Computed values

Compound & Symmetry & Functional & R2SCAN gap without the coupling [eV] \\
\hline
Hg5CrO6 & C2/c & DFT-r2SCAN & 1.33 \\